α-Al2O3, P_Al, q = -1, point group C3 by DFT-r2SCAN -> mean distance from P to 3 O neighbours (for the defect's P) 1.897 Å, net spin moment 1 μB
amorphous oxide with a metal composition of In:Ga:Zn = 2:3:1, Ga atom (neighbours O at 1.79, 1.84, 1.88 and 1.89 Å; nearest metal Ga at 2.96 Å; 1.93 Å from the defect) at an O vacancy (charge +2; the missing O was bonded to 1 In and 2 Ga; nearest metals Ga at 1.9 Å, Ga at 2.3 Å, In at 2.5 Å, In at 3.0 Å and Ga at 3.2 Å) by r²SCAN ΔSCF (remark: not checked against measurements; a learned potential made the glass; without the cell's charged background, about 0.2 eV higher per unit of positive charge) -> core-level Ga 2p binding-energy shift (relative to its element's mean in the defect-free film) 0.36 eV
B4 ZnO, Co_Zn, M_tot = 4 μ_B at q = +1, M_tot = 3 μ_B at q = 0 by DD-r²SCAN -> mass-weighted displacement ΔQ between the charge states (+1/0) 1.35 amu^½ Å, largest displacement of an atom between the charge states (+1/0) 0.12 Å
α-cristobalite SiO2(101) with 4.9 single silanols per nm², band of the Si-O stretch of OH bonded to Hf and Si (one mode per cell) at the reacting site before the step O-Hf(OMe)3* + H2O → O-Hf(OH)(OMe)2* + MeOH (earlier: Hf(OMe)4 monomer binds at O-H and loses OMe as MeOH), 1.6 nm² cell by DFT-PBEsol (remark: not checked against measurements; rough, from few k-points) -> infrared intensity (per cell, summed over both in-plane directions) 170 km/mol
a-Ga-Zn-O (cation ratio Ga:Zn = 2:1), O atom (bonded to 3 Ga; 2.67 Å from the defect) at interstitial H (charge -1; as H on metal; nearest metals Zn at 1.6 Å, Ga at 1.9 Å, Ga at 2.9 Å, Ga at 2.9 Å and Ga at 3.0 Å) by DFT-r2SCAN (remark: not checked against measurements; a learned potential made the glass; usually not the lowest form at this charge; without the cell's charged background, about 0.2 eV higher per unit of positive charge; with the core hole its sign may differ) -> initial-state O 1s binding-energy shift (relative to its element's mean in the defect-free film) 0.32 eV, initial-state O 1s binding-energy shift (relative to the same atom without the defect) -0.16 eV
monoclinic HfO2 (P2_1/c), Mg_Hf–Sc_Hf center, charge 0, spin 1/2, about C1 symmetry, nucleus: O with 3 Hf at 2.05 to 2.12 Å, 3.26 Å from the atom with the most spin by DFT-HSE06 -> principal ¹⁷O hyperfine value (smallest in size) -0.93 MHz, principal ¹⁷O hyperfine value (middle in size) -1.07 MHz, principal ¹⁷O hyperfine value (largest in size) -28.4 MHz, core-polarization part of the isotropic ¹⁷O hyperfine coupling 7.60 MHz
a-Ru65Zr35, amorphized by a melt-quench cycle by r²SCAN on PBEsol geometries (remark: a learned potential made the glass) -> density of states at the Fermi level 0.86 states/(eV atom)
amorphous In-Ga-Zn oxide (In:Ga:Zn = 3:1:1), O atom (bonded to 4 In; 2.36 Å from the defect) at an O vacancy with one H 2.9 Å away (charge -1; as H on metal; the missing O was bonded to 2 In, 1 Ga and 1 Zn; the metals nearest to the vacant site are In at 1.4 Å, Ga at 1.7 Å, In at 2.5 Å, Zn at 2.5 Å and In at 3.6 Å) by HSE06 on r²SCAN geometries (remark: such values missed their lab check; a learned potential made the glass; metals trap two of the electrons, and in HSE06 such forms are almost never as stable as charge +1) -> quadrupole coupling C_Q of ¹⁷O 2.35 MHz
zinc-blende AlP (F-43m), Fe on Al's site, neutral, 5 unpaired electrons, 1e20 defects/cm³, 300 K, relaxation-time approximation by HSE06 (partly with r²SCAN force constants) + T-matrix and Boltzmann transport (remark: the same calculation in r2SCAN missed its lab check; leaves out scattering by the defect's spin or reorientation) -> phonon frequency (below which 50% of the heat is carried) 2.4 THz, phonon mean free path (below which 50% of the heat is carried) 230 nm
ordered Mg0.125Zn0.875Se (F-43m), Nb_Mg, atomically ordered alloy by DFT-HSE06 -> zero phonon line (electron capture at charge +2) 1.94 eV, relaxation energy (electron capture at charge +2) 0.31 eV, mean phonon energy (electron capture at charge +2) 25 meV, lower bound on the Huang Rhys factor (electron capture at charge +2) 12.2, classical barrier to nonradiative capture (electron capture at charge +2) 2.18 eV, emission peak if radiative (electron capture at charge +2) 1.63 eV
gas-phase ligand exchange Co(Me-amd)2 + SiH2Cl2 → Co(Me-amd)Cl + SiH2ClN(C(CH3)(NCH3))(CH3), Me-amd: N,N'-dimethylacetamidinate by PW6B95-D3(BJ) on a saddle from the learned potential OrbMol-v2 (remark: not checked against measurements; DFT didn't confirm this saddle) -> transition-state electronic energy relative to the separated reactants (quartet path, step 1 of 2) -29.6 kJ/mol
InP (110) surface, bare before adsorption, with 10.9 × 10¹⁴ I atoms/cm² adsorbed, reaction I(g) → I(surface), 1.47 nm² slab cell by HSE06//r²SCAN+rVV10 (remark: r2SCAN+rVV10 missed its lab check on metals; a rebuilt layer, which a real surface needn't reach) -> mean reaction energy (from zero up to this coverage) -1.76 eV
Si2N2O (Cmc21), Bi on Si's site, net spin 1 μB at charge -2 and 0 μB at charge -3, in a metastable form at charge -2 by HISS (remark: it has rearranged away from the named sites; one charge is never the lowest (negative U); the same atoms are lower as another defect; this method missed its lab check) -> transition level above valence band (-2/-3) 5.96 eV, transition level below conduction band (-2/-3) 1.46 eV
sphalerite-type GaN with Li and Nb occupying 16.7% and 16.7% of the cation sublattice, respectively, fully relaxed, single Ga32Li8Nb8N48 SQS by r²SCAN+rVV10 (remark: not checked against measurements) -> energy relative to the wurtzite phase -19.4 meV per formula unit
free-standing monolayer h-BN with a four-atom hole (one N and its three neighbours), sheet supercell with 68 atoms by r²SCAN+rVV10 -> net spin moment 0.00 μB, radius of the widest straight channel through the sheet (to the nuclei) 2.30 Å, out-of-plane buckling 0.00 Å, largest displacement of an atom as the defect relaxes 0.48 Å
wurtzite GaN (P6_3mc), In_Ga–v_N center, charge +2, spin 1/2, about Cs symmetry, nucleus: Ga with 4 N at 1.92 to 1.95 Å, 3.22 Å from the atom with the most spin by PBEsol on HSE06 geometries (remark: rough, as it's sensitive to the k-mesh; the isotropic part lacks core polarization) -> isotropic ⁶⁹Ga hyperfine coupling a 22.2 MHz, axial ⁶⁹Ga hyperfine coupling b (A∥ = a + 2b) 1.10 MHz
single As vacancy near where HfO2 meets the In-terminated (001) face of InAs, IF 1, upper cation-terminated (001) InAs face against HfO2, depth 5.0 Å in InAs, NN: 4 In by DFT-HSE06 (remark: one site in one model; one charge is only metastable; this method missed its lab check) -> transition level above valence band of amorphous HfO2 (0/-1) 3.04 eV, transition level below conduction band of amorphous HfO2 (0/-1) 2.52 eV, transition level above valence band of InAs (-1/-2) 1.10 eV, transition level below conduction band of InAs (-1/-2) -0.86 eV, transition level above valence band of amorphous HfO2 (-1/-2) 3.62 eV, transition level below conduction band of amorphous HfO2 (-1/-2) 1.93 eV
amorphous oxide with a metal composition of In:Ga:Zn = 1:1:2, O atom (bonded to 1 In, 1 Ga and 2 Zn at 1.84 to 2.26 Å), defect-free, melt-quenched sample 8 by LAK on r²SCAN geometries (remark: such values missed their lab check; a learned potential made the glass) -> quadrupole coupling C_Q of ¹⁷O -1.52 MHz
VN (P-6m2), Cd migration by the vacancy mechanism, on V's site, paired with a vacancy of V, rich limits set by the pure elements or spontaneous vacancies, ignoring other compounds by optB86b-vdW on r²SCAN geometries (remark: the same calculation in r2SCAN missed its lab check; a structure wasn't relaxed in its final electronic state; diffusion in real samples may be far faster) -> activation energy of diffusion with equilibrium vacancies (V-rich) 6.75 eV, activation energy of diffusion with equilibrium vacancies (N-rich) 4.01 eV
monoclinic ZrO2 (P2_1/c), Cl_O–La_Zr center, charge -1, spin 1/2, on the O site with 3 Zr at a mean 2.09 Å, about C1 symmetry, nucleus: Zr with 7 O at 2.06 to 2.30 Å, 3.09 Å from the atom with the most spin by PBEsol on HSE06 geometries (remark: hardly checked against measurements for such a metal; the orbital term is left out, and may be large; the isotropic part lacks core polarization) -> axial ⁹¹Zr hyperfine coupling b (A∥ = a + 2b) -6.99 MHz
reaction Si2H6* + Cl* → SiH3SiH2* + HCl* on Si-terminated MnP-type RhSi(011) (axes b < a < c) precovered with 8.8 Cl per nm², slab cell with a surface area of 1.58 nm² by rev-vdW-DF2 (remark: DFT didn't follow the whole path) -> Si-H distance in the transition state (breaking bond) 2.02 Å, H-Cl distance in the transition state (forming bond) 1.53 Å, magnitude of the transition state's imaginary frequency (rigid slab) 763 cm-1, net Bader charge on the adsorbate in the transition state 0.12 e, zero-point correction to the forward barrier -0.08 eV
β-Si3N4(0001) with 6.0 NH2 and 6.0 NH per nm², C atom (in C12H29N3Ta; bonded to 2 H, N and C; one of 4 alike) of the adsorbed product of the step N-H* + Ta(NtBu)(NEt2)3 → N-Ta(NtBu)(NEt2)2* + HNEt2, coverage 0.67 per nm² by HSE06 ΔSCF on r²SCAN+rVV10 geometries (remark: not checked against measurements; the product may have lower forms) -> core-level C 1s binding-energy shift (relative to C bonded to 2 H, N and C in gaseous Ta(NtBu)(NEt2)3, a mean over 6 such atoms) -0.82 eV
MgZnO2 in space group Pmc2₁ doped to 2.6×10²¹ cm⁻³ with Nb on the Mg sublattice (12.5% of sites), long-range-ordered alloy, regularly spaced neutral dopants, constrained to the pristine r2SCAN cell, no SO coupling by TASK on r²SCAN geometries (remark: not checked against measurements) -> calculated mean energy of the majority-spin Nb d level in the gap (above the valence band edge) 3.53 eV, calculated bottom of the majority-spin Nb d level in the gap (above the valence band edge) 3.50 eV, calculated top of the majority-spin Nb d level in the gap (above the valence band edge) 3.56 eV, filling of the majority-spin Nb d level in the gap 100 %, share on Nb of the majority-spin Nb d level in the gap 79 %
Si-I, Ge_Si–F_i center, M_tot = 1 μ_B at q = 0, M_tot = 0 μ_B at q = -1, metastable state at q = -1 by DD-r²SCAN (remark: one charge is never the lowest (negative U); it has rearranged away from the named sites; the pair isn't bound at some charges; one charge would lose its carrier to a band) -> mass-weighted displacement ΔQ between the charge states (0/-1) 2.34 amu^½ Å, largest displacement of an atom between the charge states (0/-1) 0.26 Å
amorphous oxide with a metal composition of In:Ga:Zn = 3:1:2, In atom (bonded to 6 O; 3.88 Å from the defect) at an O vacancy holding two H (charge +2; as one H on metal and a hydroxyl; the missing O was bonded to 1 In and 2 Zn; nearest metals Zn at 1.9 Å, Zn at 2.0 Å, In at 2.1 Å, In at 3.3 Å and Ga at 3.4 Å) by DFT-r2SCAN (remark: such values missed their lab check, which had only other elements; a learned potential made the glass) -> quadrupole coupling C_Q of ¹¹⁵In -113 MHz, field-gradient asymmetry η 0.51
monoclinic Ga2O3, Ba_Ga, Ga tetrahedral site, q = -1, defect density 1e20 cm⁻³, without phonon–carrier scattering by PBEsol (partly with r²SCAN force constants) + T-matrix and Boltzmann transport (remark: the same calculation in r2SCAN missed its lab check on dopants that give free carriers; the defect's scattering is probably a little low; the longest shear waves are probably too slow) -> mean phonon-defect scattering rate from the force-constant change alone (1 THz) 3.9 ns⁻¹
4H-SiC, Cl_C–P_C center, 4H polytype, charge -1, spin 1/2, on the hexagonal site of C and the quasi-cubic site of C, about C1 symmetry, nucleus: C with 4 Si at 1.87 to 1.89 Å, 4.42 Å from the atom with the most spin by r²SCAN on HSE06 geometries (remark: probably depends on the cell's size) -> net spin on the atom (in its Voronoi cell) 0.015 electrons
layered hexagonal (held flat) AlN with Mg on 25% of the cation sites and Zr on 25% of the cation sites, with the dopants filling whole columns along c, stress-free, Al24Mg12Zr12N48 cell by DFT (LDA) (remark: not checked against measurements) -> energy relative to the wurtzite phase 35.7 meV per formula unit
surface reaction Si2Cl6* → SiCl2SiCl3* + Cl* on NiSi (111), Ni/Si-terminated, carrying 5.2 Cl per nm² beforehand, slab cell with a surface area of 1.16 nm² by RPBE//rev-vdW-DF2 (remark: the barrier may be too high, as the path starts above the reactants' lowest state; the layer rearranges into a higher form than its reference, and a lower one may exist; the search may have missed a lower arrangement of the layer; the reactant is unbound in this method, so this means little) -> activation barrier from the adsorbed reactant 2.58 eV
Al(CH3CH(CH2)CH3)2Cp on the Al-terminated NiAl(100) surface by rev-vdW-DF2 (remark: a bond is so stretched that an adsorbate may be little more than its pieces; an adsorbate's ring lies on the surface, and has nearly left its metal) -> shortest bond from adsorbate Al to surface Al 2.64 Å, shortest bond from adsorbate C to surface Al 2.03 Å, longest Al-C bond length within the adsorbate 2.01 Å, longest C-C bond length within the adsorbate 1.56 Å, Al-H bond length within the adsorbate 1.99 Å
HfZrO4 (P21), interstitial Co, an ordered alloy by r²SCAN with HSE06 band edges (remark: a lower state may be missing; less sure for a partly filled d or f shell; the host's gap may be too narrow) -> transition level above valence band (+3/+2) 1.89 eV, transition level below conduction band (+3/+2) 3.81 eV, transition level above valence band (+2/+1) 2.65 eV, transition level below conduction band (+2/+1) 3.06 eV, transition level above valence band (+1/0) 3.92 eV, transition level below conduction band (+1/0) 1.78 eV
amorphous oxide with a metal composition of In:Ga:Zn = 3:2:1, Ga atom (with a share of the trapped electrons; neighbours O at 1.87, 1.90 and 2.02 Å; nearest metal Zn at 2.52 Å; 3.63 Å from the defect) at interstitial H (charge -1; as a hydroxyl; nearest metals Ga at 2.4 Å, In at 2.8 Å, Zn at 2.9 Å, Zn at 3.0 Å and Ga at 3.6 Å) by LAK on r²SCAN geometries (remark: such values missed their lab check; a learned potential made the glass; it may ionize in a larger cell; metals trap two of the electrons, and in HSE06 such forms are almost never as stable as charge +1; includes a lasting rearrangement of the glass) -> quadrupole coupling C_Q of ⁷¹Ga 24.8 MHz, field-gradient asymmetry η 0.84